With HSE06-D3(BJ)//r2SCAN+rVV10, we obtain for a neutral As atom on P's site in H:InP(001)-2×2 (one H on each dimer, 1.39 nm² cell) (remark: r2SCAN+rVV10 missed its lab check) a segregation energy from the ninth atomic layer to the top atomic layer (a covered site) (negative if favourable) of 0.23 eV, a segregation energy from the ninth atomic layer to the top atomic layer (a threefold site next to one anion) (negative if favourable) of -0.17 eV, a segregation energy from the ninth atomic layer to the third atomic layer (negative if favourable) of -0.15 eV, a segregation energy from the ninth atomic layer to the fifth atomic layer (negative if favourable) of -0.01 eV and a segregation energy from the ninth atomic layer to the seventh atomic layer (negative if favourable) of -0.04 eV. With r2SCAN+rVV10, we obtain for a neutral As atom on P's site in H:GaP(001)-2×2 (one H on each dimer, 1.18 nm² cell) (remark: this method missed its lab check) a segregation energy from the ninth atomic layer to the top atomic layer (a covered site) (negative if favourable) of 0.12 eV, a segregation energy from the ninth atomic layer to the top atomic layer (a threefold site next to one anion) (negative if favourable) of -0.27 eV, a segregation energy from the ninth atomic layer to the third atomic layer (negative if favourable) of -0.17 eV, a segregation energy from the ninth atomic layer to the fifth atomic layer (negative if favourable) of -0.01 eV and a segregation energy from the ninth atomic layer to the seventh atomic layer (negative if favourable) of -0.04 eV. Calculations on a neutral C atom on P's site in H-covered InP(001)-2×2 (one H on each dimer, 1.39 nm² cell) with HSE06-D3(BJ)//r2SCAN+rVV10 (remark: r2SCAN+rVV10 missed its lab check; a carrier lies partly on the slab's underside) yield a segregation energy from the ninth atomic layer to the top atomic layer (a covered site) (negative if favourable) of -1.22 eV, a segregation energy from the ninth atomic layer to the top atomic layer (a threefold site next to one anion) (negative if favourable) of -0.64 eV, a segregation energy from the ninth atomic layer to the third atomic layer (negative if favourable) of -0.38 eV and a segregation energy from the ninth atomic layer to the seventh atomic layer (negative if favourable) of -0.11 eV. Calculations on a neutral Bi atom on P's site in H:InP(001)-2×2 (one H on each dimer, 1.39 nm² cell) with r2SCAN+rVV10 (remark: this method missed its lab check) yield a segregation energy from the ninth atomic layer to the top atomic layer (a covered site) (negative if favourable) of -0.05 eV, a segregation energy from the ninth atomic layer to the top atomic layer (a threefold site next to one anion) (negative if favourable) of -1.17 eV, a segregation energy from the ninth atomic layer to the third atomic layer (negative if favourable) of -0.63 eV, a segregation energy from the ninth atomic layer to the fifth atomic layer (negative if favourable) of -0.06 eV and a segregation energy from the ninth atomic layer to the seventh atomic layer (negative if favourable) of -0.13 eV. With rev-vdW-DF2//r2SCAN+rVV10, we obtain for a neutral Si atom on P's site in H-covered InP(001)-2×2 (one H on each dimer, 1.39 nm² cell) (remark: r2SCAN+rVV10 missed its lab check) a segregation energy from the ninth atomic layer to the top atomic layer (a covered site) (negative if favourable) of -0.89 eV, a segregation energy from the ninth atomic layer to the top atomic layer (a threefold site next to one anion) (negative if favourable) of -0.38 eV, a segregation energy from the ninth atomic layer to the third atomic layer (negative if favourable) of -0.58 eV, a segregation energy from the ninth atomic layer to the fifth atomic layer (negative if favourable) of -0.08 eV and a segregation energy from the ninth atomic layer to the seventh atomic layer (negative if favourable) of -0.09 eV.